[r2SCAN+rVV10] initially bare m-HfO2(-111) after adsorption of 0.8 HCl/nm², 1.31 nm² surface cell (remark: from a provisional projection): ⟨ICOHP⟩ of H–O bonds, added H bound to 1 O = -9.20 eV, mean H-O bond order (ICOBI) for added H bonded to 1 O = 0.78
[r2SCAN+rVV10] α-cristobalite SiO2(101) with 4.9 single silanols per nm², after adsorbing 3.7 HCl per nm², 1.63 nm² cell (remark: from a provisional projection): ⟨ICOHP⟩ of H–O bonds, added H bound to 1 O = -8.34 eV, mean H-O bond order (ICOBI) for added H bonded to 1 O = 0.63
[r2SCAN+rVV10] initially bare bixbyite Y2O3(111) surface at an adsorbed HF coverage of 4.6 nm⁻², 1.94 nm² surface cell (remark: a rebuilt layer, which a real surface needn't reach; from a provisional projection): ⟨ICOHP⟩ of H–O bonds, added H bound to 1 O = -9.37 eV, mean H-O bond order (ICOBI) for added H bonded to 1 O = 0.83
[r2SCAN+rVV10] hydroxylated anatase TiO2(001) (4.7 nm⁻² terminal OH) with 0.8 nm⁻² adsorbed HF, 1.28 nm² surface cell (remark: a rebuilt layer, which a real surface needn't reach; from a provisional projection): ⟨ICOHP⟩ of H–O bonds, added H bound to 1 O = -9.15 eV, mean H-O bond order (ICOBI) for added H bonded to 1 O = 0.79
[r2SCAN+rVV10] surface formed by adsorbing HCl on bare rutile SnO2(110) at an areal density of 1.6 nm⁻², 1.29 nm² surface cell (remark: from a provisional projection; sensitive to the slab's thickness): ⟨ICOHP⟩ of H–O bonds, added H bound to 1 O = -9.12 eV, mean H-O bond order (ICOBI) for added H bonded to 1 O = 0.76
[r2SCAN+rVV10] hydroxylated β-Ga2O3(010), with 5.8 terminal OH and 5.8 bridging OH per nm², after adsorbing 4.4 HF per nm², 1.37 nm² cell (remark: from a provisional projection): ⟨ICOHP⟩ of H–O bonds, added H bound to 1 O = -8.54 eV, mean H-O bond order (ICOBI) for added H bonded to 1 O = 0.72
[r2SCAN+rVV10] hydroxylated wurtzite ZnO(0001) with 5.6 bridging OH per nm², plus 1.8 HCl per nm² adsorbed on it, 1.08 nm² surface cell (remark: a rebuilt layer, which a real surface needn't reach; from a provisional projection; the polar slab has an unscreened field): ⟨ICOHP⟩ of H–O bonds, added H bound to 1 O = -8.83 eV, mean H-O bond order (ICOBI) for added H bonded to 1 O = 0.70
[r2SCAN+rVV10] hydroxyl-terminated alpha-Al2O3 (0001) (15.3 bridging OH per nm²) at a HCl coverage of 2.9 per nm², 1.37 nm² surface cell (remark: from a provisional projection): mean H-O ICOHP (added H bonded to 1 Cl and 1 O) = -5.95 eV, mean H-O bond order ICOBI (added H bonded to 1 Cl and 1 O) = 0.48, mean H-Cl ICOHP (added H bonded to 1 Cl and 1 O) = -3.71 eV, mean H-Cl bond order ICOBI (added H bonded to 1 Cl and 1 O) = 0.40
[r2SCAN+rVV10] hydroxylated (0001) face of hexagonal-phase La2O3 in a rearranged configuration with OH, after adsorbing 6.7 molecules of HF per square nanometer, 1.20 nm² surface cell (remark: a rebuilt layer, which a real surface needn't reach; from a provisional projection): ⟨ICOHP⟩ of H–O bonds, added H bound to 1 O = -9.38 eV, mean H-O bond order (ICOBI) for added H bonded to 1 O = 0.74
[r2SCAN+rVV10] initially clean amorphous InGaZnO4 after adsorption of 0.9 HF/nm², 1.16 nm² surface cell (remark: from a provisional projection; one patch of a glass that a learned potential made): ⟨ICOHP⟩ of H–O bonds, added H bound to 1 O = -9.22 eV, mean H-O bond order (ICOBI) for added H bonded to 1 O = 0.77
[r2SCAN+rVV10] initially bare m-ZrO2(-111) after adsorption of 10.5 HBr/nm², 1.33 nm² surface cell (remark: a rebuilt layer, which a real surface needn't reach; from a provisional projection): ⟨ICOHP⟩ of H–O bonds, added H bound to 1 O = -8.98 eV, mean H-O bond order (ICOBI) for added H bonded to 1 O = 0.72
[r2SCAN+rVV10] initially bare bixbyite In2O3(111) surface at an adsorbed HF coverage of 0.6 nm⁻², 1.78 nm² surface cell (remark: from a provisional projection): ⟨ICOHP⟩ of H–O bonds, added H bound to 1 O = -9.34 eV, mean H-O bond order (ICOBI) for added H bonded to 1 O = 0.82
[r2SCAN+rVV10] rearranged OH-terminated amorphous Ta2O5 after adsorption of 4.7 HF/nm², 1.27 nm² surface cell (remark: a rebuilt layer, which a real surface needn't reach; from a provisional projection; one patch of a glass that a learned potential made): ⟨ICOHP⟩ of H–O bonds, added H bound to 1 O = -9.23 eV, mean H-O bond order (ICOBI) for added H bonded to 1 O = 0.75
[r2SCAN+rVV10] AlN(10-10), with one OH on each top Al and one H on each top N, after adsorbing 8.6 HCl per nm², 0.93 nm² surface cell (remark: a rebuilt layer, which a real surface needn't reach; from a provisional projection; the starting surface has a lower form): ⟨ICOHP⟩ of H–O bonds, added H bound to 1 O = -8.10 eV, mean H-O bond order (ICOBI) for added H bonded to 1 O = 0.65